DFT results

| Formula | Symmetry | System | experiment | Theory | Remark | Result |
|---|---|---|---|---|---|---|
| GeSi₁₃ | No. 8 | - | - | HSE06 hybrid DFT | - | theoretical maximum gap around the Fermi energy 1.057 eV; theoretical E_LUMO − E_HOMO 1.057 eV |
| Mg₅VO₆ | No. 12 | (010)-oriented surface, 4.5-Å-thick slab | - | HSEsol | - | highest spin magnetic moment among all atomic sites 1.814 μ_B |
| UIr₃ | No. 221 | (111)-oriented surface, 9.2-Å-thick slab | - | r2SCAN+SOC | - | work function Φ 4.2 eV |
| CuSiO₃ | No. 51 | Al_Si, 8.33% Al substitution | - | rVV10 | not the ground state | total magnetization of the cell 11 μ_B; highest spin magnetic moment among all atomic sites 0.650 μ_B |
| CaRh₂Ge₂ | No. 129 | Va_Ca⁰, 30-atom supercell | - | r2SCAN meta-GGA | - | density of states within about 0.4 eV of the Fermi energy 0.426 states/eV per atom |
| ZnTe | R-3m | - | ZnTe (cubic (Td), F-43m): electron mass = 0.12 m_e (single crystal) | DFT-LDA | - | effective mass of electrons 0.14 m0 |
| Tl₂PtCl₄Br₂ | No. 139 | - | - | r2SCAN meta-GGA | - | lattice constant a 7.073 Å; unit-cell parameter c 10.05 Å |
| CdIn₄Sb₄Se | No. 8 | Sb_In⁰ (site 4 of 4), 30-atom supercell | - | DFT (PBEsol) | - | theoretical E_LUMO − E_HOMO 0.000 eV |